DFT results

According to DFT-r2SCAN, an O atom (of a hydroxyl; neighbours In at 2.19 Å (which has 6 O), In at 2.23 Å (6 O), Ga at 2.24 Å (6 O); H at 0.981 Å; 0.98 Å from the defect) at interstitial H (charge -1; as a hydroxyl; nearest metals Ga at 2.6 Å, In at 2.7 Å, In at 2.7 Å, In at 2.8 Å and Ga at 3.0 Å) in amorphous ternary oxide containing indium and gallium in a mole ratio of 2 to 1 (remark: such values missed their lab check; a learned potential made the glass; it may ionize in a larger cell; metals trap two of the electrons, and in HSE06 such forms are almost never as stable as charge +1) has a quadrupole coupling C_Q of ¹⁷O of -5.77 MHz and a field-gradient asymmetry η of 0.74.
At the LAK on r2SCAN geometries level, an O atom (bonded to 2 In and 2 Zn; 2.88 Å from the defect) at an O vacancy (charge 0; the missing O was bonded to 2 In and 2 Zn; nearest metals In at 1.7 Å, Zn at 2.1 Å, Zn at 2.4 Å, In at 2.6 Å and Zn at 3.2 Å) in amorphous ternary oxide containing indium and zinc in a mole ratio of 1 to 2 (remark: such values missed their lab check; a learned potential made the glass; it may ionize in a larger cell) shows a quadrupole coupling C_Q of ¹⁷O of 0.69 MHz.
At the HSE06 on r2SCAN geometries level, an O atom (bonded to 2 In, 1 Ga and 1 Zn at 1.89 to 2.22 Å) in amorphous In-Ga-Zn oxide (In:Ga:Zn = 5:1:3) (defect-free, quenched sample 6) (remark: such values missed their lab check; a learned potential made the glass) shows a quadrupole coupling C_Q of ¹⁷O of 3.82 MHz.
At the LAK on r2SCAN geometries level, an O atom (bonded to 3 Ga and 1 Zn; to 2 Ga and 1 Zn without the defect; 2.72 Å from the defect) at interstitial H (charge -1; as a hydroxyl; nearest metals Ga at 2.4 Å, Ga at 2.5 Å, Ga at 2.5 Å, Ga at 2.6 Å and Zn at 2.6 Å) in amorphous ternary oxide containing gallium and zinc in a mole ratio of 5 to 1 (remark: such values missed their lab check; a learned potential made the glass; metals trap two of the electrons; includes a lasting rearrangement of the glass; the sign means little, as η is near 1) shows a quadrupole coupling C_Q of ¹⁷O of 2.67 MHz.
According to HSE06 on r2SCAN geometries, an O atom (bonded to 4 Zn; 2.94 Å from the defect) at an O vacancy holding one H (charge +1; as H on metal; the missing O was bonded to 4 Zn; nearest metals Zn at 1.9 Å, Zn at 2.0 Å, Zn at 2.2 Å, Zn at 2.3 Å and Zn at 2.7 Å) in amorphous In-Zn oxide (In:Zn = 1:5) (remark: such values missed their lab check; a learned potential made the glass) has a quadrupole coupling C_Q of ¹⁷O of 2.76 MHz.
At the LAK on r2SCAN geometries level, an O atom (bonded to 2 In and 1 Ga; 3.00 Å from the defect) at an O vacancy holding one H (charge +1; as H on metal; the missing O was bonded to 2 In and 2 Zn; nearest metals Zn at 1.9 Å, In at 2.0 Å, Zn at 2.3 Å, In at 2.4 Å and Ga at 3.4 Å) in a-InGaZnO$_{4}$ obtained at a quenching rate of 3 K ps⁻¹ (remark: such values missed their lab check; a learned potential made the glass) shows a quadrupole coupling C_Q of ¹⁷O of 5.10 MHz.
According to DFT-r2SCAN, an O atom (bonded to 1 In and 2 Ga at 1.85 to 2.17 Å) in amorphous phase of In-Ga-Zn-O with 3:2:1 cation stoichiometry (quenched structure 7, no defects) (remark: such values missed their lab check; a learned potential made the glass) has a quadrupole coupling C_Q of ¹⁷O of 5.37 MHz and a field-gradient asymmetry η of 0.20.
According to DFT-r2SCAN, an O atom (bonded to 1 In and 2 Zn; 3.14 Å from the defect) at an O vacancy with one H 3.6 Å away (charge -1; as H on metal; the missing O was bonded to 1 In and 3 Zn; the metals nearest to the vacant site are In at 2.0 Å, Zn at 2.1 Å, In at 2.4 Å, In at 2.6 Å and Zn at 3.1 Å) in amorphous ternary oxide containing indium and zinc in a mole ratio of 1 to 1 (remark: such values missed their lab check; a learned potential made the glass; it may ionize in a larger cell; metals trap two of the electrons, and in HSE06 such forms are almost never as stable as charge +1) has a quadrupole coupling C_Q of ¹⁷O of 4.04 MHz and a field-gradient asymmetry η of 0.70.
At the DFT-r2SCAN level, an O atom (bonded to 3 Ga at 1.84 to 1.91 Å) in amorphous Ga-Zn oxide (Ga:Zn = 1:1) (defect-free, quenched sample 3) (remark: such values missed their lab check; a learned potential made the glass) shows a quadrupole coupling C_Q of ¹⁷O of 5.55 MHz and a field-gradient asymmetry η of 0.50.
At the DFT-r2SCAN level, an O atom (bonded to 1 In and 2 Ga; 2.87 Å from the defect) at an O vacancy (charge +2; the missing O was bonded to 1 In and 2 Ga; nearest metals Ga at 2.1 Å, In at 2.3 Å, Ga at 3.1 Å, Ga at 3.5 Å and In at 3.6 Å) in amorphous ternary oxide containing indium and gallium in a mole ratio of 1 to 5 (remark: such values missed their lab check; a learned potential made the glass) shows a quadrupole coupling C_Q of ¹⁷O of 4.94 MHz and a field-gradient asymmetry η of 0.46.
At the HSE06 on r2SCAN geometries level, an O atom (bonded to 3 In and 1 Ga at 2.00 to 2.37 Å) in amorphous phase of In-Ga-Zn-O with 2:3:1 cation stoichiometry (quenched structure 6, no defects) (remark: such values missed their lab check; a learned potential made the glass) shows a quadrupole coupling C_Q of ¹⁷O of 2.63 MHz.
At the LAK on r2SCAN geometries level, an O atom (bonded to 1 Ga and 2 Zn; 3.90 Å from the defect) at interstitial H (charge -1; as a hydroxyl; nearest metals Ga at 2.3 Å, Zn at 2.4 Å, Ga at 2.6 Å, Ga at 2.7 Å and Zn at 2.8 Å) in amorphous Ga-Zn oxide (Ga:Zn = 1:2) (remark: such values missed their lab check; a learned potential made the glass; it may ionize in a larger cell; metals trap two of the electrons, and in HSE06 such forms are almost never as stable as charge +1; the sign means little, as η is near 1) shows a quadrupole coupling C_Q of ¹⁷O of -4.47 MHz.
At the LAK on r2SCAN geometries level, an O atom (bonded to 4 In; 2.92 Å from the defect) at an O vacancy with one H 2.5 Å away (charge -1; as H on metal; the missing O was bonded to 4 In; the metals nearest to the vacant site are In at 1.9 Å, In at 2.0 Å, In at 2.0 Å, In at 2.4 Å and In at 3.7 Å) in amorphous phase of In-Ga-Zn-O with 4:1:1 cation stoichiometry (remark: such values missed their lab check; a learned potential made the glass; the structure isn't a minimum in HSE06; it may ionize in a larger cell; metals trap two of the electrons, and in HSE06 such forms are almost never as stable as charge +1; includes a lasting rearrangement of the glass) shows a quadrupole coupling C_Q of ¹⁷O of 2.29 MHz.
According to HSE06 on r2SCAN geometries, an O atom (bonded to 2 In and 2 Ga at 1.90 to 2.28 Å) in amorphous In-Ga oxide (In:Ga = 1:2) (defect-free, quenched sample 6) (remark: such values missed their lab check; a learned potential made the glass; the sign means little, as η is near 1) has a quadrupole coupling C_Q of ¹⁷O of -1.88 MHz.
At the LAK on r2SCAN geometries level, an O atom (bonded to 3 In; to 3 In and 1 Zn without the defect; 2.45 Å from the defect) at an O vacancy (charge +2; the missing O was bonded to 3 In and 1 Zn; nearest metals In at 2.1 Å, In at 2.4 Å, In at 2.7 Å, Zn at 2.8 Å and Zn at 3.4 Å) in amorphous In-Ga-Zn oxide (In:Ga:Zn = 2:1:3) (remark: such values missed their lab check; a learned potential made the glass; includes a lasting rearrangement of the glass) shows a quadrupole coupling C_Q of ¹⁷O of 3.43 MHz.
According to LAK on r2SCAN geometries, an O atom (bonded to 3 In and 1 Zn; 2.85 Å from the defect) at an O vacancy holding one H (charge +1; as H on metal; the missing O was bonded to 2 In and 1 Zn; nearest metals Zn at 1.9 Å, In at 2.2 Å, In at 2.5 Å, Zn at 3.2 Å and In at 3.2 Å) in amorphous ternary oxide containing indium and zinc in a mole ratio of 5 to 1 (remark: such values missed their lab check; a learned potential made the glass) has a quadrupole coupling C_Q of ¹⁷O of 1.40 MHz.
At the LAK on r2SCAN geometries level, an O atom (bonded to 4 In; 3.79 Å from the defect) at an O vacancy (charge 0; the missing O was bonded to 3 In and 1 Ga; nearest metals Ga at 1.7 Å, In at 1.9 Å, In at 2.4 Å, In at 2.9 Å and In at 3.5 Å) in amorphous phase of In-Ga-Zn-O with 10:1:1 cation stoichiometry (remark: such values missed their lab check; a learned potential made the glass) shows a quadrupole coupling C_Q of ¹⁷O of 3.06 MHz.
At the HSE06 on r2SCAN geometries level, an O atom (bonded to 1 In and 2 Ga at 1.82 to 2.18 Å) in amorphous phase of In-Ga-Zn-O with 1:4:1 cation stoichiometry (quenched structure 8, no defects) (remark: such values missed their lab check; a learned potential made the glass) shows a quadrupole coupling C_Q of ¹⁷O of 5.38 MHz.
At the HSE06 on r2SCAN geometries level, an O atom (bonded to 2 In and 2 Zn; 3.75 Å from the defect) at interstitial H (charge -1; as a hydroxyl; nearest metals Ga at 2.4 Å, In at 2.5 Å, Ga at 2.5 Å, Zn at 2.6 Å and Zn at 2.6 Å) in amorphous In-Ga-Zn oxide (In:Ga:Zn = 5:1:6) (remark: such values missed their lab check; a learned potential made the glass; it may ionize in a larger cell; metals trap two of the electrons, and in HSE06 such forms are almost never as stable as charge +1; includes a lasting rearrangement of the glass) shows a quadrupole coupling C_Q of ¹⁷O of 3.89 MHz.
According to HSE06 on r2SCAN geometries, an O atom (bonded to 2 In and 2 Zn; 3.31 Å from the defect) at an O vacancy holding two H (charge +2; as one H on metal and a hydroxyl; the missing O was bonded to 2 In and 2 Zn; nearest metals In at 1.9 Å, Zn at 2.1 Å, Zn at 2.2 Å, Ga at 3.1 Å and In at 3.2 Å) in amorphous In-Ga-Zn oxide (In:Ga:Zn = 1:1:4) (remark: such values missed their lab check; a learned potential made the glass) has a quadrupole coupling C_Q of ¹⁷O of -2.27 MHz.
At the HSE06 on r2SCAN geometries level, an O atom (bonded to 2 Ga and 1 Zn; to 2 Ga without the defect; 3.09 Å from the defect) at an O vacancy holding one H (charge -1; as H on metal; the missing O was bonded to 3 Ga; nearest metals Ga at 1.5 Å, Ga at 2.0 Å, Zn at 2.7 Å, Ga at 2.8 Å and Zn at 3.4 Å) in amorphous ternary oxide containing gallium and zinc in a mole ratio of 2 to 1 (remark: such values missed their lab check; a learned potential made the glass; metals trap two of the electrons) shows a quadrupole coupling C_Q of ¹⁷O of -4.19 MHz.
At the HSE06 on r2SCAN geometries level, an O atom (bonded to 4 In at 2.13 to 2.23 Å) in In$_{2}$O$_{3}$ (amorphous) (quenched structure 7, no defects) (remark: such values missed their lab check; a learned potential made the glass) shows a quadrupole coupling C_Q of ¹⁷O of 1.29 MHz.
At the LAK on r2SCAN geometries level, an O atom (bonded to 1 In, 1 Ga and 1 Zn; 3.13 Å from the defect) at an O vacancy holding one H (charge +1; as H on metal; the missing O was bonded to 1 Ga and 2 Zn; nearest metals Ga at 1.9 Å, Zn at 1.9 Å, Zn at 2.5 Å, Ga at 3.3 Å and Zn at 3.4 Å) in amorphous In-Ga-Zn oxide (In:Ga:Zn = 1:1:2) (remark: such values missed their lab check; a learned potential made the glass) shows a quadrupole coupling C_Q of ¹⁷O of 5.01 MHz.
At the DFT-r2SCAN level, an O atom (bonded to 4 In; to 3 In and 1 Ga without the defect; 2.18 Å from the defect) at an O vacancy with one H 2.8 Å away (charge -1; as H on metal; the missing O was bonded to 3 In and 1 Ga; the metals nearest to the vacant site are Ga at 1.4 Å, In at 2.0 Å, In at 2.5 Å, In at 3.6 Å and Ga at 3.9 Å) in amorphous In-Ga-Zn oxide (In:Ga:Zn = 3:1:1) (remark: such values missed their lab check; a learned potential made the glass; metals trap two of the electrons, and in HSE06 such forms are almost never as stable as charge +1) shows a quadrupole coupling C_Q of ¹⁷O of 3.48 MHz and a field-gradient asymmetry η of 0.75.